We ran harmonic transition-state theory on optB88-vdW//rev-vdW-DF2 on the reaction Rh(cod)(Cp)* → Rh(cyclo[CH2CH2CHCHCH2CHCHCH])(Cp)* + H* on Rh(211) precovered with 1.1 (Cp) per nm² (1.78 nm² cell, cod: 1,5-cyclooctadiene) (remark: the same calculation in rev-vdW-DF2 missed its lab check on clean surfaces' barriers; an adsorbate's ring lies on the surface, and has nearly left its metal; may be too fast, as any rise to the separated fragments isn't counted) and found that its decadic logarithm of the forward rate coefficient in s⁻¹ at 200 °C is 6.6, its decadic logarithm of the forward rate coefficient in s⁻¹ at 300 °C is 7.8 and its decadic logarithm of the forward rate coefficient in s⁻¹ at 400 °C is 8.6. When the reaction Ir(C2H4)2(acac)* → Ir(C2H4)(acac)* + C2H4* on Ir(211) precovered with 4.4 Al per nm² (1.82 nm² cell, acac: acetylacetonate) is calculated with harmonic transition-state theory on optB88-vdW//rev-vdW-DF2 (remark: the same calculation in rev-vdW-DF2 missed its lab check on clean surfaces' barriers; an adsorbed state may be short-lived; DFT didn't follow the whole path; may be too fast, as any rise to the separated fragments isn't counted), the decadic logarithm of the forward rate coefficient in s⁻¹ at 200 °C is 7.8, the decadic logarithm of the forward rate coefficient in s⁻¹ at 300 °C is 9.0 and the decadic logarithm of the forward rate coefficient in s⁻¹ at 400 °C is 9.8. We ran harmonic transition-state theory on rev-vdW-DF2 on the surface reaction (CH₃)₃CNH₂_ads → CH₃C(CH₂)(CH₃)NH₂_ads + H_ads on Ru(0001) with 2.9 × 10¹⁴ cm⁻² of preadsorbed CH₂CHCH₂ (1.02 nm² cell) (remark: this method missed its lab check on clean surfaces' barriers; may be too fast, as any rise to the separated fragments isn't counted) and found that its decadic logarithm of the forward rate coefficient in s⁻¹ at 200 °C is 6.2, its decadic logarithm of the forward rate coefficient in s⁻¹ at 300 °C is 7.2 and its decadic logarithm of the forward rate coefficient in s⁻¹ at 400 °C is 8.0. We ran harmonic transition-state theory on r2SCAN+rVV10//rev-vdW-DF2 on the reaction Ni(EtCp)* + H* → Ni* + EtCpH* on Al-terminated Ni2Al3(10-11) (EtCpH: 1-ethylcyclopentadiene) (remark: the same calculation in rev-vdW-DF2 missed its lab check on barriers; the surface itself rearranges; the saddle is only one stage's, and another may be higher; DFT didn't follow the whole path) and found that its log10 k_fwd (s⁻¹ per site, unit coverages) at 200 °C is -20.8, its log10 k_fwd (s⁻¹ per site, unit coverages) at 300 °C is -15.1 and its log10 k_fwd (s⁻¹ per site, unit coverages) at 400 °C is -11.1. We ran harmonic transition-state theory on optB88-vdW//rev-vdW-DF2 on Mo(acac)3* → Mo(acac)2* + acac* on O-precovered Mo(110) (9.1 O/nm²) (1.75 nm² cell, acac: acetylacetonate) (remark: the same calculation in rev-vdW-DF2 missed its lab check on clean surfaces' barriers; a lower path may have been missed; may be too fast, as any rise to the separated fragments isn't counted) and found that its decadic logarithm of the forward rate coefficient in s⁻¹ at 200 °C is 10.9, its decadic logarithm of the forward rate coefficient in s⁻¹ at 300 °C is 11.3, its decadic logarithm of the forward rate coefficient in s⁻¹ at 400 °C is 11.5 and its log10(reaction probability per collision from the gas) at 300 °C, site blocking by the layer ignored is 0.0. We ran harmonic transition-state theory on RPBE//rev-vdW-DF2 on the reaction Al(C2H5)3* → Al(C2H5)2* + C2H5* on Al-terminated θ-CuAl2(001) precovered with 3.3 (Cp) per nm² (1.83 nm² cell) (remark: the surface itself rearranges; the layer rearranges into a higher form than its reference, and a lower one may exist; the search may have missed a lower arrangement of the layer; the barrier may be far too high, as the top wasn't joined to the reactant; getting through the layer probably has a higher barrier; no saddle, as the path falls straight to the products; may be too fast, as any rise to the separated fragments isn't counted; the reactant is unbound in this method, so this means little) and found that its decadic logarithm of the forward rate coefficient in s⁻¹ at 200 °C is -16.0, its decadic logarithm of the forward rate coefficient in s⁻¹ at 300 °C is -11.4 and its decadic logarithm of the forward rate coefficient in s⁻¹ at 400 °C is -8.1. When the reaction CH3C(CH2)C(CH3)CH3* → dmbd* + H* on Al/Ru-terminated RuAl(110) (dmbd: 2,3-dimethylbutadiene) is calculated with harmonic transition-state theory on rev-vdW-DF2 (remark: this method missed its lab check on barriers), the decadic logarithm of the forward rate coefficient in s⁻¹ at 200 °C is 11.8, the decadic logarithm of the forward rate coefficient in s⁻¹ at 300 °C is 11.9, the decadic logarithm of the forward rate coefficient in s⁻¹ at 400 °C is 12.0 and the log₁₀(k_−1/s⁻¹), reverse step, per site with θ = 1 for each reacting adsorbate, T = 300 °C is 7.1.